Simulation summary

- tetragonal InScPI (P4mm, #99): rev-vdW-DF2 density of states within about 0.2 eV of the Fermi energy 0.100 states/eV per atom
- hexagonal WPF (P-6m2, #187): r2SCAN+rVV10 density of states within about 0.2 eV of the Fermi energy 0.862 states/eV per atom